Within r2SCAN meta-GGA, orthorhombic GeS [Pnma, No. 62] is found to have a density of 3.93 g/cm³, an energy above competing phases of 44 meV/atom and a cohesive energy of 3.67 eV/atom. When it is measured, the density is 4.2 g/cm³ (orthorhombic, B16 type) and the cohesive energy is 715 kJ/mol (heats of formation).
HfMnP [Pnma, No. 62] was studied in DFT (PBE), where its density equals 10.24 g/cm³, its energy above competing phases equals -99 meV/atom, its cohesive energy equals 5.60 eV/atom and its states at Fermi level equals 0.38 per eV per atom.